First-principles data

- wurtzite zinc(II) oxide, silver–sulfur complex (Ag_Zn–S_O), charge 0, spin 1/2, about C3v symmetry, nucleus: Zn with 4 O at 1.95 to 2.01 Å, 2.95 Å from the atom with the most spin, mean of 3 alike: r²SCAN on HSE06 geometries ⁶⁷Zn quadrupolar coupling constant C_Q -6.17 MHz, net spin within the atom's Voronoi cell 0.002 electrons